DFT results

| crystal | symmetry | case | method | remark | result |
|---|---|---|---|---|---|
| α-Ga2O3 | R-3c, #167 | copper-on-gallium substitution (CuGa) | DFT (r2SCAN) | the spin is unsure | local magnetic moment on the Cu atom in charge state 0, within its PAW sphere 0.96 Bohr magnetons; local magnetic moment on the Cu atom in charge state -1, within its PAW sphere 0.69 Bohr magnetons |
| GaN | - | copper-on-gallium substitution (CuGa) | DFT (r2SCAN) | the spin is unsure | local magnetic moment on the Cu atom in charge state -1, within its PAW sphere 0.55 Bohr magnetons |
| MgAl2O4 spinel | Fd-3m, #227 | copper-on-magnesium substitution (CuMg) | DFT (r2SCAN) | the spin is unsure | local magnetic moment on the Cu atom in charge state 0, within its PAW sphere 0.72 Bohr magnetons |